Simulation summary

## CGeSi2 (Pmn21, no. 31), (100) surface, t_film = 10.0 Å
DFT (PBE) results
average nearest-neighbor distance: 2.006 Å
vertical distance between the film's topmost and bottommost nuclei: 9.869 Å
shortest interatomic distance: 1.790 Å

## hafnium zirconium nitride (HfZrN2) (C2/m, no. 12), (010) surface, t_film = 4.8 Å
DFT (PBE) results
average nearest-neighbor distance: 2.115 Å
vertical distance between the film's topmost and bottommost nuclei: 3.029 Å
shortest interatomic distance: 2.050 Å